{"compound": "NbMoN2", "space_group": "Pmm2", "method": "PBEsol", "volume per atom [A^3/atom]": 10}
{"compound": "In3GaTe2Se2", "space_group": "P3m1", "system": "-3.6% biaxial strain in the (0001) plane", "method": "B3LYP", "calculated band gap [eV]": 1.2}